Calculated properties

We ran ωB97X-D3(BJ) on the gas-phase ligand-exchange reaction TaHI4 + SiH4 → TaH2I3 + SiH3I and found that its Ta–H internuclear separation for the new bond in the first-listed product is 1.74 Å, its Mayer bond order of the first product's new tantalum–hydrogen bond is 0.97, its Hirshfeld partial charge on the Ta atom of the first product is 0.38 e, its new Si–I bond length in the second product is 2.42 Å, its Mayer bond order of the second product's new silicon–iodine bond is 1.14 and its Hirshfeld charge on Si in the second product is 0.28 e.
We ran rev-vdW-DF2 on one scandium atom incorporated on the nickel sublattice of NiSi at 0.3 Å below the Ni/Si-terminated (111) face (unit cell with b < a < c, Sc leaves the site during geometry optimization) (remark: this method missed its lab check on pure metals; a host atom moved far off its site; reference state: metastable, as a structure with a displaced host atom lies lower) and found that its energy of the impurity at this site relative to the same kind of site 4.0 Å deep (negative means more stable here) is -1.89 eV.
When a C atom (bonded to 3 H and N; one of 2 alike) of intact adsorbed SiH3(NMe2) on bare TiN(100) (coverage 0.86 per nm²) is calculated with r2SCAN ΔSCF on r2SCAN+rVV10 geometries (remark: not checked against measurements; the hole is probably overscreened in this small cell), the core-level C 1s binding-energy shift (relative to C bonded to 3 H and N in gaseous SiH3(NMe2), after adding the adsorbate-free surface's work function) is -2.11 eV and the final-state (screening) part of the C 1s shift (relative to C bonded to 3 H and N in gaseous SiH3(NMe2), after adding the adsorbate-free surface's work function) is -2.02 eV.
When a single magnesium adatom on the germanium (100)-(2×1) surface with one hydrogen atom bonded to every dimer atom is calculated with r2SCAN+rVV10 (remark: this method missed its lab check on barriers), the minimum activation energy for surface diffusion by hopping is 0.185 eV and the hopping barrier in the direction with the second-lowest diffusion barrier is 0.231 eV.